Task: estimate the r²SCAN-L result for Heusler NbRu₂Ga in Fm3̄m.
Answer: cell volume per atom 15 Å³/atom

Q: What does DFT-HSE06 give for trigonal Fe₂Ga₂Ge in P3̄m1 (remark: not the ground state; without LO-TO splitting)?
A: The highest phonon wavenumber at q = 0 (without LO–TO splitting) is 258 cm-1.

Task: estimate the RPA@r²SCAN result for trigonal HgAlSF in P3m1.
Answer: formation energy from the elements -1.7 eV atom⁻¹

Q: What does MVS give for tetragonal InAl₂P₂As in I4̄m2 (uniaxially strained by -2.4% along [110])?
A: The calculated VBM–CBM gap is 1.9 eV.

Q: What does DFT-r2SCAN give for tetragonal YAuP₂ in I4̄m2 (using the YNiP₂ cell parameters)?
A: The ρλ perpendicular to the c-axis is 21.42 10⁻¹⁶ Ω m² and the (ρλ)_c is 29.79 10⁻¹⁶ Ω m².

Q: What does DFT-PBEsol give for monoclinic Sr₂ZnPAs in P2₁/m?
A: The B0 is 40 GPa.

Q: What does PET-OMat-S (machine-learned potential) give for monoclinic Sc₄TiVPd₆ in C2/m?
A: The Debye temperature ΘD from the average sound velocity is 246.5 K.

Task: estimate the DFT-PBEsol result for tetragonal TaRh in P4/mmm.
Answer: D(E) averaged from about 0.2 eV below to about 0.2 eV above EF 0.731 states/eV per atom, mean carrier speed at the Fermi energy 6.361 10⁵ m/s, arithmetic mean of the Voigt and Reuss shear moduli 96.55 GPa, Hill-averaged Young's modulus 257.9 GPa, stiffness matrix element C11 425.2 GPa and stiffness matrix element C12 150.4 GPa

Q: What does DFT-r2SCAN give for tetragonal Nb₃Ag₂ in I4/mmm?
A: The (ρλ)_c is 13.51 10⁻¹⁶ Ω m².

Q: What does DFT-HSE06 give for triclinic ordered AuTlI₁.₅Br₂.₅ in P1 (remark: doubtful: it includes the strain energy of another functional's geometry)?
A: The enthalpy of mixing ΔH_mix from the C2/m end members AuTlBr₄ and AuTlI₄ is 1.969 meV/atom.

Q: What does r²SCAN+D3(BJ) give for CuAlTe2 in R3m (+1.5% uniaxial strain along [1-100])?
A: The D(E) averaged from about 0.2 eV below to about 0.2 eV above EF is 0.058 states/eV per atom.

Task: estimate the DFT-HSE06 result for trigonal PtPd₂ in P3̄m1.
Answer: cell volume per atom 15 Å³/atom